Simulation summary

Ca<sub>3</sub>Mn<sub>2</sub>N<sub>4</sub> (C2/m, monoclinic), ferromagnetically ordered by SOGGA -> theoretical energy band gap 0.00 eV
NdBiO<sub>2</sub>Te (P2<sub>1</sub>/m, monoclinic) by HSE06 -> theoretical energy band gap 2.05 eV
MgZn<sub>5</sub>Se<sub>2</sub>Te<sub>4</sub> (P3m1, trigonal) by PBEsol -> theoretical energy band gap 0.69 eV
AuCoS<sub>2</sub> (P2/c, monoclinic) by PBEsol+SOC -> theoretical energy band gap 0.00 eV